## WGe2 (I4/mmm), Ag substituting for W, 1 in 9
r2SCAN+rVV10 results
DOS near E_F (about ±0.4 eV): 0.212 states/eV per atom

## Ti-Au-Zn compound TiAu₃Zn₂ (P4/mmm)
PET-OMat-S (machine-learned potential) results
K_0: 116 GPa